First-principles data

At the RPBE + defect scattering theory level, C on Si's site in TiSi2 [Cmcm] (the 4c Si site whose nearest neighbor is Si at 2.51 Å) (remark: not checked against measurements; another form has nearly the same energy) shows a residual resistivity in the dilute limit (averaged over directions) of 15.9 μΩ cm per at.%.